Computed values

When the reaction Hf(HCOO)4* → Hf vacancy + Hf(HCOO)4(g) at a top Hf atom (originally bonded to 5 F and 1 O) on amorphous HfO2 with 6.7 F/nm² (1.19 nm² slab cell) is calculated with ωB97M-V//r2SCAN+rVV10 (remark: not checked against measurements; a state may be metastable; one patch of a glass that a learned potential made; the surface is metastable, as it has a lower form), the ΔE_des of the etch product is 5.63 eV. We ran rev-vdW-DF2//r2SCAN+rVV10 on the reaction Al(Me2amd)2* + F* → AlF(Me2amd)2(g) (Me2amd = N,N'-dimethylacetamidinate) at the added Al atom (originally bonded to 5 F) on α-AlF3 (01-12) surface with one additional AlF3 unit on it (1.92 nm² slab cell) (remark: not checked against measurements; a state may be metastable) and found that its ΔE_des of the etch product is 3.24 eV. When the reaction Hf(Me2amd)3* + F* → Hf vacancy + HfF(Me2amd)3(g) (Me2amd = N,N'-dimethylacetamidinate) at a top Hf atom (originally bonded to 6 F) on (100) HfF4 surface (1.52 nm² slab cell) is calculated with ωB97M-V//r2SCAN+rVV10 (remark: not checked against measurements; a state may be metastable), the ΔE_des of the etch product is 4.32 eV. We ran ωB97M-V//r2SCAN+rVV10 on the reaction Al(TMEDA)* + 3 F* → Al vacancy + AlF3(TMEDA)(g) (TMEDA = tetramethylethylenediamine) at a top Al atom (originally bonded to 3 O and 3 F) on fluorinated α-Al2O3(0001) with 15.3 F/nm² (1.37 nm² slab cell) (remark: not checked against measurements; a state may be metastable) and found that its ΔE_des of the etch product is 3.05 eV. We ran HSE06-D3(BJ)//r2SCAN+rVV10 on the reaction HfBr3* + F* → Hf vacancy + HfFBr3(g) at a top Hf atom (originally bonded to 6 F) on amorphous HfF4 model (1.39 nm² slab cell) (remark: not checked against measurements; a state may be metastable; one site of one small amorphous model) and found that its ΔE_des of the etch product is 2.56 eV.